the reaction CCHCHCHCHC* → CHCHCHCHC* + C* on Ir(111) / RPBE//rev-vdW-DF2 (remark: not checked against measurements) / reaction energy relative to isolated adsorbed species, without coadsorbate interactions: 0.15 eV
amorphous multicomponent oxide with In, Ga and Zn cations in a mole ratio of 1:3:2, O atom (of a hydroxyl; neighbours Ga at 1.91 Å (which has 4 O), Ga at 1.95 Å (4 O); H at 0.993 Å; 0.99 Å from the defect) at interstitial H (charge +1; as a hydroxyl; nearest metals Ga at 2.4 Å, Ga at 2.5 Å, Ga at 2.5 Å, Ga at 2.7 Å and In at 3.2 Å) / r2SCAN (remark: such values missed their lab check; a learned potential made the glass) / electric quadrupole coupling constant C_Q of the O-17 nucleus: 6.56 MHz / EFG asymmetry parameter η: 0.35